Calculated properties

MoSe₂ (2H polytype, P63/mmc) containing 5.0×10²⁰ Ta atoms per cm³ on 3.12% of its Mo lattice sites, bulk layered compound, periodic impurities in the neutral charge state, lattice vectors from r2SCAN+rVV10 before doping, SOC off; LAK on r2SCAN+rVV10 geometries (remark: the same calculation in HSE06 missed its lab check; the sampled k-points may miss some valleys); m*_opt (holes) 1.03 m₀; unscreened plasma frequency 0.824 eV
gaseous CF3CHFCF3⁺, doublet, cation of: 1,1,1,2,3,3,3-heptafluoropropane; ωB97X-D3(BJ); algebraically smallest Hirshfeld charge of an individual fluorine atom -0.03 e; most positive stockholder (Hirshfeld) charge of any F atom 0.07 e; q_min (Hirshfeld, one C atom without attached H) 0.23 e; maximum Hirshfeld charge on a single C atom with no attached H 0.35 e; Hirshfeld charge of the CH group 0.25 e; lowest Hirshfeld spin population among the fluorine atoms 0.00
methylated amorphous SiO₂ with 2.8 × 10¹⁴ Si-CH₃/cm² and 1.4 × 10¹⁴ OH/cm² (SiOCH model), Si2H6 adsorbed, A = 1.45 nm² per cell; HSE06-D3(BJ)//r2SCAN+rVV10 (remark: not checked against measurements; one patch of a glass that a learned potential made; the slab may have a lower form); energy of molecular adsorption, with negative values meaning bound -0.57 eV
HCOOH adsorbed on W(110), with half a layer of O in threefold hollows (2×1), coverage 0.88 per nm², intact; vdW-DF2 (remark: at best metastable, as a reacted form is lower in r2SCAN+rVV10); shortest adsorbate–surface C–W distance 2.23 Å
Si₂H₆* → SiH₃SiH₂* + H* on the Si-terminated Mo₃Si(110) surface; rev-vdW-DF2 (remark: the barrier may be too low, as DFT didn't follow the whole path); Si-H bond length in the transition state (breaking bond) 2.34 Å; ν_imag of the transition state (magnitude, slab frozen) 423 1/cm; Bader charge on the adsorbate in the transition state (net) -0.49 e; ΔZPE‡ (forward) -0.08 eV
amorphous Si3N4, one Kr atom, at one cell's bottleneck, in a ring of 5 Si and 5 N atoms, centred 1.85 Å from the nearest atom of the undisturbed glass, closest contact Kr to Si 2.23 Å; r2SCAN+rVV10 (remark: not checked against measurements; a learned potential made the glass; bonds of the glass change; a lower path may be missing); percolation barrier for permeation through the glass, measured from the free gas 10.61 eV; activation energy for diffusion, from the most stable site to the top of the easiest path through the glass 7.03 eV; ZPE correction to the activation energy of permeation 0.04 eV
freestanding (0001)-oriented film of wurtzite AlN (P63mc, 10 cation layers thick), 2×2 cell, with 1 × (N³⁻ added on the positive face and N³⁻ taken off on the negative face) per 33 Å² cell; r2SCAN+rVV10 (remark: not checked against measurements); ECoN in cation layer 7 (numbered from the positive face of the polarization) 4.0; ECoN in cation layer 8 (numbered from the positive face of the polarization) 4.0; ECoN in cation layer 9 (numbered from the positive face of the polarization) 4.0; ECoN in cation layer 10 (numbered from the positive face of the polarization) 3.1
additional copper atom in the amorphous SnO₂ matrix, net charge +1, mean of the cells; PBEsol on r2SCAN geometries (remark: not checked against measurements; a learned potential made the glass; charge or spin leaves the guest in some cells; an electronic state is unsure; may be too low, as a lower state was found); energy barrier to migrate 10 Å from the most stable site 2.72 eV
amorphous In-Ga-Zn-O (In:Ga:Zn = 4:1:1), O atom (neighbours Zn at 2.05 Å (which has 6 O), In at 2.11 Å (5 O), In at 2.15 Å (5 O), In at 2.25 Å (6 O)), pristine structure from quench run 1; r2SCAN ΔSCF (remark: not checked against measurements; a learned potential made the glass); O 1s core-level shift (CLS) from the mean O binding energy in the pristine film -0.31 eV
one Al atom on free-standing monolayer 1H-MoSe2 with O in place of one Se of the upper face, where it lands from above, in a periodic sheet of 81 atoms; r2SCAN+rVV10; E_HOMO vs. vacuum level on the side with the atom -4.16 eV; absolute LUMO level on the vacuum scale, atom side -4.04 eV
pristine Cu(111), Sn atom (in Br2Sn; bonded to 2 Br, and to 3 Cu of the surface) of reacted SnBr4 (split into Br2Sn (on Cu) and 2 × Br (on Cu)), at a coverage of 1.14/nm²; r2SCAN ΔSCF on r2SCAN+rVV10 geometries (remark: its lab check passed, but had no case like this; its calibration, in a metal, may not carry over; other products may be lower); Fermi-referenced Sn 3d5/2 XPS binding energy calibrated to a single measured peak 485.76 eV
TiCl₄ adsorbed on GaN(101̄0) whose surface Ga and N atoms each bind a single F and a single H, respectively, 1.01 intact molecules per nm²; rev-vdW-DF2//r2SCAN+rVV10 (remark: not checked against measurements; at best metastable, as a reacted form is lower in r2SCAN+rVV10); E_ads (negative for stable adsorption) -0.79 eV
bare C54-TiSi₂(001) substrate against an amorphous HfO₂ substrate with 6.7 × 10¹⁴ OH/cm², initial uptake of MoO2Cl2 after the inhibitor butanal (100 Pa; a layer with a one-molecule gap in each cell wherever it stays), 10 Pa precursor partial pressure; transition-state theory on r2SCAN+rVV10 (no better than guessing on published processes) (remark: this method missed its lab check on sticking probabilities; first steps on ideal surfaces, not a film's selectivity; one patch of a glass that a learned potential made; the slab has a lower form; this approach missed its lab check on selectivity; uptake on HfO2 is rough); base-10 logarithm of the TiSi₂(001)-to-HfO₂ uptake rate ratio at 250 °C 0.0
O hopping along the Cu/TiN coincidence interface (Cu(111) ∥ TiN(111), Ti-terminated), lattices matched 4:3 by surface cells, in-plane rotation 30°, TiN lattice strained to fit by -2.4% and -2.4%; r²SCAN (remark: this method missed its lab check; an idealized interface); E(substitutional O) − E(most stable O state there) 0.45 eV; energy difference between interstitial O and the most stable state of O there 0.00 eV
gas-phase reaction SiCl3(StBu) → SiCl3(SH) + Me2C=CH2; CCSD(T)//PBE0-D3(BJ) (remark: not checked against measurements); one-step activation enthalpy at 298 K 194.9 kJ mol⁻¹
amorphous In-Ga-Zn-O (In:Ga:Zn = 5:1:3), In atom (bonded to 5 O; 3.14 Å from the defect) at an O vacancy holding two H (charge +2; as one H on metal and a hydroxyl; the missing O was bonded to 3 In and 1 Zn; nearest metals In at 2.1 Å, In at 2.1 Å, In at 2.6 Å, Zn at 2.7 Å and In at 3.6 Å); HSE06 on r2SCAN geometries (remark: such values missed their lab check, which had only other elements; a learned potential made the glass; includes a lasting rearrangement of the glass); ¹¹⁵In nuclear quadrupole coupling constant (C_Q) -217 MHz
wurtzite GaN with Gd on 16.7% of the cation sites, (0001) film at -3% biaxial strain, one quasi-random Ga40Gd8N48 cell, single domain; r²SCAN (remark: the same calculation in r2SCAN+rVV10 missed its lab check); piezoelectric charge constant d33,f of a clamped film, perpendicular to the film plane 1.45 pm/V
SnH(OH)₂ + H⁺ + 2e⁻ channel in the electron ionization of gas-phase SnH₂(OH)₂; r2SCAN-D4//ωB97X-D3(BJ) (remark: not checked against measurements); thermodynamic energy threshold E_thr at 0 K 16.51 eV
anatase TiO2 with 2 Sc for Ti and 2 Cl for O in 8 formula units, lowest arrangement found, stress-free, space group P1, the ideal anatase cell's axes a ≤ b, single domain at 0 K and fixed strain; r2SCAN+rVV10 with PBEsol's Born charges and ε∞ (remark: this method missed its lab check); average static permittivity ⟨εs⟩ 27.5; static εr (E ∥ a) 35.5; static εr along b 37.0; static relative permittivity along the c axis 10.0
surface reaction CH₃CH₂CH_ads → CH₃CH₂C_ads + H_ads on Al₃Sc(111), Al/Sc termination; rev-vdW-DF2 (remark: not checked against measurements); reaction energy E_rxn, non-interacting separate adsorbates 0.55 eV
hydrolysis of the Si–N bond in the silicon nitride cluster model Si(NH₂)(OH)₂-NH₂ by water in aqueous solution, pure water, 3 explicit water molecules added, via the associative pathway; r2SCAN-D4/SMD//B3LYP-D4 (remark: this method missed its lab check; ωB97M-V's Si-N barriers are far below those from measured etch rates); largest free energy barrier at 25 °C measured from the reactants or any preceding minimum 45.0 kJ mol⁻¹; base-10 logarithm of the per-bond Eyring rate (s⁻¹) in neat water at 25 °C 4.9
pristine Ru(0001), surface Ru atom (bonded to 9 Ru, and to 2 C and Ru of the adsorbate; level with the adsorbate-free surface's top heavy atom) beside the adsorbed product of the step Ru(dmbd)(CO)3 → Ru(dmbd)(CO)2* + CO* (dmbd = 2,3-dimethylbutadiene), at a coverage of 0.99/nm²; r2SCAN+rVV10 (remark: the product may have lower forms); lower end of the Ru–Ru bond-length range 2.58 Å; longest Ru–Ru bond length 2.82 Å; shortest Ru–C_ads bond distance 2.18 Å; Ru-C bond length to adsorbate (max) 2.39 Å; Ru–Ru_ads bond length 2.55 Å
H* + TaH(CH₃)₃Cl* → H₂* + Ta(CH₃)₃Cl* on Al-terminated Al₃Ta(110); harmonic transition-state theory on optB88-vdW//rev-vdW-DF2 (remark: the same calculation in rev-vdW-DF2 missed its lab check on barriers; the saddle is only one stage's, and another may be higher; DFT didn't follow the whole path); 200 °C forward rate constant per site at unit coverages, log10(k/s⁻¹) 3.1; 300 °C forward rate constant per site at unit coverages, log10(k/s⁻¹) 4.9; 400 °C forward rate constant per site at unit coverages, log10(k/s⁻¹) 6.1; common logarithm of the rate constant of the back reaction in s⁻¹ per site, at 300 °C and unit coverages 1.4
isolated slab with 8 metal-atom layers built from bulk P21/c HfO₂ in the (110) orientation, after replacement of 1 O with 1 NH per 38 Å² on each of the two surfaces; one-shot HSE06 on r2SCAN+rVV10 orbitals and geometries (remark: not checked against measurements; sensitive to the arrangement of H; the k-mesh can miss a band edge); E_vac − E_CBM(bulk) averaged over both faces 0.89 eV